Calculated properties

| formula | space group | case | functional | remark | result |
|---|---|---|---|---|---|
| Y2MnGe3 | #25 | - | r2SCAN + spin-orbit coupling | - | orbital contribution to the Mn magnetic moment with spins oriented along the a axis 0.024 Bohr magnetons; m_orb(Mn) for M ∥ b 0.008 Bohr magnetons |
| Hf2ZrIr | #123 | - | r²SCAN | - | zz component of the Hf electric-field-gradient tensor in its principal axis system 4.64 ×10²¹ V/m²; absolute value of the nuclear quadrupole coupling constant of hafnium 378 MHz; position of the highest-frequency peak in the hafnium NQR spectrum 81.0 MHz |
| hexagonal-diamond Ge | P63/mmc | interstitial Ge | HSE06 | - | (0/+2) CTL above the VBM 0.00 eV; (0/+2) CTL below the CBM 0.39 eV |
| WMnCoIr | #47 | - | r²SCAN | - | zz component of the W electric-field-gradient tensor in its principal axis system 5.29 ×10²¹ V/m²; η_Q(W) 0.96 |
| GeAsSe | #12 | V(As) | HSE06 | - | (0/+1) CTL above the VBM 0.26 eV; (0/+1) CTL below the CBM 0.83 eV; (−1/0) CTL above the VBM 0.46 eV; (−1/0) CTL below the CBM 0.62 eV |
| RuP3O9 | #2 | - | r²SCAN | - | square root of the a-axis mean-square displacement of Ru at 298 K 0.067 angstrom; b-axis RMS displacement of Ru at 298 K 0.077 angstrom; Ru c-axis RMS displacement at 298 K 0.069 angstrom; square root of the a-axis mean-square displacement of P at 298 K 0.079 angstrom; b-axis RMS displacement of P at 298 K 0.076 angstrom; P c-axis RMS displacement at 298 K 0.077 angstrom |
| Ga4Sb3As | #121 | Sb(Ga) | HSE06 | - | (+1/+2) CTL above the VBM 0.43 eV; (+1/+2) CTL below the CBM 0.45 eV; (0/+1) CTL above the VBM 0.78 eV; (0/+1) CTL below the CBM 0.10 eV |
| FrFeS2 | #15 | - | r2SCAN + spin-orbit coupling | - | μ_orb of Fe (spins ∥ [0.85 0 1]) 0.036 Bohr magnetons; m_orb(Fe) for M ∥ b 0.032 Bohr magnetons |
| NbCoNiPt | #47 | - | r²SCAN | The state that began with all its spins parallel has lost its moments, and lies 31 meV per spin above this order in r2SCAN, which is far less than parallel spins do in the model. So its spins don't follow the model, and none of these values can be relied on | mean spins by Hirshfeld partitioning (Co) 1.15 μB |
| Ti(10-10) contact to single-layer PbI2 | - | - | r2SCAN+rVV10 with HSE06 band edges | the sheet didn't stay whole; this method failed a lab check: a barrier's change between two contacts, against spectra | n-type Schottky barrier height 0.58 eV |
| Na2AuP | #63 | Au-197 Moessbauer spectrometry | r²SCAN | - | ΔE_Q(Au) -5.83 mm/s; zz component of the Au electric-field-gradient tensor in its principal axis system -53.6 ×10²¹ V/m²; η_Q(Au) 0.38 |
| InSnBr2Cl | Imm2 | - | HSE06 | - | computed band gap in the presence of spin-orbit coupling 1.01 eV; computed min. direct gap (incl. SOC) 1.04 eV |
| Ba2Cu2O5 | #33 | - | r2SCAN + spin-orbit coupling | The undoped crystal's own electrons and holes change the coefficient by 10 μV/K or more up to 10¹⁹ per cm³ at 900 K, and the second set's often at heavier doping and lower temperature too. Those values, of which some even have their sign reversed, hang on the gap, and on giving electrons and holes the same relaxation time. r2SCAN usually makes a gap too narrow; The holes are so heavy that they may hop rather than move in bands, which the calculation assumes | intrinsic carrier concentration at 600 K 8.6e+15 cm^-3 |
| Ga3AsSe3 | #8 | - | r2SCAN+rVV10 | - | one-dimensional r.m.s. amplitude of vibration of gallium atoms at 298 K 0.103 angstrom; one-dimensional r.m.s. amplitude of vibration of arsenic atoms at 298 K 0.093 angstrom; one-dimensional r.m.s. amplitude of vibration of selenium atoms at 298 K 0.107 angstrom |
| NbRuB | Pmma | - | r²SCAN | - | ħω of the lowest plasmon 23.54 eV; spectral width of the hyperbolic regime 0.00 eV |
| La3FeWO6S3 | #176 | - | r2SCAN + spin-orbit coupling | - | orbital magnetic moment of iron with spins along c 0.033 Bohr magnetons; orbital contribution to the Fe magnetic moment with spins oriented along the a axis 0.036 Bohr magnetons |
| Zr6MnAl2 | #189 | - | r2SCAN + spin-orbit coupling | - | anisotropy constant K 0.044 MJ/m³; magnetocrystalline energy 0.052 meV per magnetic atom |
| CrNi9In2 | #123 | - | r2SCAN + spin-orbit coupling | - | orbital magnetic moment of chromium with spins along c 0.009 Bohr magnetons; m_orb(Cr) for M ∥ [110] 0.001 Bohr magnetons |
| CaOsSi | #129 | - | r²SCAN | - | zz component of the Os electric-field-gradient tensor in its principal axis system 32.7 ×10²¹ V/m²; η_Q(Os) 0.00 |
| MgAuZn | #107 | - | r²SCAN | - | zz component of the Au electric-field-gradient tensor in its principal axis system -15.7 ×10²¹ V/m²; η_Q(Au) 0.00 |
| In2Te3 | Imm2 | - | r2SCAN+rVV10 | - | one-dimensional r.m.s. amplitude of vibration of indium atoms at 0 K 0.045 angstrom; one-dimensional r.m.s. amplitude of vibration of tellurium atoms at 0 K 0.045 angstrom |
| Pt2Cu3Au | P4/mmm | - | r²SCAN | - | zz component of the Pt electric-field-gradient tensor in its principal axis system 4.59 ×10²¹ V/m²; η_Q(Pt) 0.00; zz component of the Au electric-field-gradient tensor in its principal axis system 7.84 ×10²¹ V/m²; η_Q(Au) 0.00; absolute value of the nuclear quadrupole coupling constant of gold 104 MHz; position of the highest-frequency peak in the gold NQR spectrum 51.9 MHz |
| α-cristobalite aluminium phosphate | - | - | r²SCAN | - | one-dimensional r.m.s. amplitude of vibration of aluminum atoms at 298 K 0.098 angstrom; one-dimensional r.m.s. amplitude of vibration of phosphorus atoms at 298 K 0.095 angstrom; one-dimensional r.m.s. amplitude of vibration of oxygen atoms at 298 K 0.136 angstrom |
| Fr2CoCl5 | I4mm | - | r2SCAN+U+rVV10 | - | effective mass of conduction electrons within the a–b plane 2.5 m_e |